Task: estimate the r2SCAN result for Th3P4-type Nd3Te4 (remark: 4f moments left out).
Answer: net moment 0.00 μB per atom

Task: estimate the r2SCAN result for hexagonal Zr5Ru19P12 (space group P-62m).
Answer: net moment 0.00 μB per atom

Task: estimate the r2SCAN result for MgAs2O6 (space group P-31m).
Answer: net moment 0.00 μB per atom

Q: What does r2SCAN give for tetragonal FeCu2Al4 (space group I4/mmm)?
A: The net moment is 0.00 μB per atom.

Q: What does r2SCAN give for hexagonal KGeP (space group P63mc)?
A: The net moment is 0.00 μB per atom.

Task: estimate the HSE06 result for inverse trirutile Cr2WO6 (space group P42/mnm).
Answer: net moment 0.00 μB per atom

Q: What does r2SCAN give for orthorhombic Sc3AsN (space group Cmcm)?
A: The net moment is 0.00 μB per atom.

Q: What does r2SCAN give for φ-Mn3Al10?
A: The net moment is 0.00 μB per atom.

Q: What does r2SCAN+rVV10 give for rock-salt MgSe (space group Fm-3m)?
A: The net moment is 0.00 μB per atom.

Task: estimate the r2SCAN result for tetragonal spinel copper manganite.
Answer: net moment 0.00 μB per atom

Q: What does r2SCAN+rVV10 give for MgCdZn2Te4 (space group I-42m)?
A: The net moment is 0.00 μB per atom.

Task: estimate the r2SCAN result for rocksalt cadmium selenide.
Answer: net moment 0.00 μB per atom

Task: estimate the HSE06 result for orthorhombic MgZn2Se3 (space group Cmc21).
Answer: net moment 0.00 μB per atom

Q: What does r2SCAN give for cubic Zr2TcIn (space group Fm-3m)?
A: The net moment is 0.00 μB per atom.

Task: estimate the r2SCAN result for cubic copper(I) telluride (Cu2Te) (space group Fm-3m).
Answer: net moment 0.00 μB per atom

Q: What does r2SCAN give for monoclinic ZrMoO5 (space group C2/c)?
A: The net moment is 0.00 μB per atom.

Q: What does r2SCAN+rVV10 give for hexagonal Nb4VS8 (space group P63/mmc) (remark: the magnetic order is undecided)?
A: The net moment is 0.14 μB per atom.

Task: estimate the r2SCAN result for cubic magnesium sulfide (MgS) (space group F-43m).
Answer: net moment 0.00 μB per atom

Task: estimate the r2SCAN+rVV10 result for Ca3PBr3 (space group Pm-3m).
Answer: net moment 0.00 μB per atom

Task: estimate the r2SCAN+rVV10 result for orthorhombic La3SbN2 (space group Pmmn).
Answer: net moment 0.00 μB per atom

Q: What does r2SCAN give for orthorhombic potassium tetrahydridozincate (K2ZnH4) (space group Pnma)?
A: The net moment is 0.00 μB per atom.

Task: estimate the r2SCAN result for orthorhombic PrPd2Si (space group Pnma) (remark: 4f moments left out).
Answer: net moment 0.00 μB per atom

Task: estimate the r2SCAN result for TaMnAl (space group Cmcm).
Answer: net moment 0.00 μB per atom

Task: estimate the r2SCAN result for orthorhombic Ni2SnGe (space group Pbcm).
Answer: net moment 0.00 μB per atom